First-principles data

Calculations on monoclinic LiVO3 (space group C2/c) (uniaxial strain ∥ [001]: +1.5%) with PBEsol yield an energy relative to the unstrained cell of 0.618 meV/atom and a uniaxial stress, positive in tension of 1.264 GPa.
Calculations on Co10NiCu (space group P3m1) ((0001) in-plane biaxial strain of -0.8%) with MACE-MPA-0 (machine-learned potential) yield an energy relative to the unstrained cell of 1.891 meV/atom and a mean in-plane stress, positive in tension of -3.545 GPa.
With PET-OMAD-S (machine-learned potential), we obtain for wadsleyite (Mg2SiO4) (space group Imma) (-0.5% uniaxial strain along [001]) an energy relative to the unstrained cell of 0.162 meV/atom and a uniaxial stress, positive in tension of -1.097 GPa.
Calculations on ordered Ge0.5Si0.5O2 (space group Cmmm) (uniaxial strain ∥ [100]: -1%) with rigid-ion Morse (force field) yield an energy relative to the unstrained cell of 0.964 meV/atom and a uniaxial stress, positive in tension of -3.570 GPa.
Calculations on bayerite H3AlO3 ((100) in-plane biaxial strain of -1%) with MACE-MPA-0+D3(BJ) (machine-learned potential) yield an energy relative to the unstrained cell of 1.128 meV/atom and a mean in-plane stress, positive in tension of -2.527 GPa.
Calculations on Fe4Ni (space group Fmmm) ((001) in-plane biaxial strain of -2%) with EAM (force field) yield an energy relative to the unstrained cell of 10.72 meV/atom and a mean in-plane stress, positive in tension of -7.558 GPa.
Calculations on Rb2NaBiCl6 (space group P4/mmm) ((001) biaxial strain, ε∥ = +2%, ε⊥ = 0) with LDA yield an energy relative to the unstrained cell of 5.505 meV/atom and a mean in-plane stress, positive in tension of 1.375 GPa.
With PBE, we obtain for Pb2TiSnO6 (space group Amm2) (+6.75% shear strain between [001] and [010]) an energy relative to the unstrained cell of 10.11 meV/atom and a shear stress of 3.629 GPa.
With PET-MAD-S 1.6 (machine-learned potential), we obtain for ordered Ga1.5Al0.5O3 (space group Cm) (+2% axial strain along [010] at fixed cross-section) an energy relative to the unstrained cell of 4.284 meV/atom and a uniaxial stress, positive in tension of 6.664 GPa.
With PBE+D3(BJ), we obtain for orthorhombic tridymite (SiO2) (space group C2221) (-2% biaxial strain in the (001) plane) an energy relative to the unstrained cell of 2.863 meV/atom and a mean in-plane stress, positive in tension of -1.707 GPa.
Calculations on LaCuOS (space group P4/nmm) ((001) in-plane biaxial strain of -2%) with PBEsol yield an energy relative to the unstrained cell of 7.478 meV/atom and a mean in-plane stress, positive in tension of -3.674 GPa.
Calculations on V2H (space group I41/amd) (-1% biaxial strain in the (001) plane) with MACE-MPA-0 (machine-learned potential) yield an energy relative to the unstrained cell of 1.667 meV/atom and a mean in-plane stress, positive in tension of -2.759 GPa.
With MACE-MPA-0 (machine-learned potential), we obtain for InAlAsSb (space group P3m1) (-3% axial strain along [11-20] at fixed cross-section) an energy relative to the unstrained cell of 6.107 meV/atom and a uniaxial stress, positive in tension of -2.258 GPa.
Calculations on CsRb5Au2Ge8 (space group Pmm2) ((001) in-plane biaxial strain of -2.4%) with SevenNet-l3i5+D3(BJ) (machine-learned potential) yield an energy relative to the unstrained cell of 3.095 meV/atom and a mean in-plane stress, positive in tension of -0.674 GPa.
Calculations on BaSrTi2O6 (space group P4mm) ((001) biaxial strain, ε∥ = +3%, ε⊥ = 0) with PBEsol yield an energy relative to the unstrained cell of 25.96 meV/atom and a mean in-plane stress, positive in tension of 10.84 GPa.
Calculations on In3Ga2AlN6 (space group P3m1) (+3% axial strain along [11-20] at fixed cross-section) with PBEsol yield an energy relative to the unstrained cell of 8.704 meV/atom and a uniaxial stress, positive in tension of 7.082 GPa.